Computed values

When cubic Zr3Ru [#223] is calculated with HSE, the electronic DOS in a window of about ±0.2 eV centered on the Fermi energy is 0.995 states/eV per atom.

We ran PET-OMat-S (machine-learned potential) on Y5LiIn4 [P4/mmm] and found that its Hill-averaged shear modulus GH is 20.97 GPa, its Young's modulus (Voigt–Reuss–Hill average) is 55.23 GPa, its single-crystal elastic constant C11 is 63.17 GPa, its single-crystal elastic constant C12 is 36.50 GPa, its single-crystal elastic constant C13 is 48.74 GPa and its single-crystal elastic constant C33 is 61.86 GPa.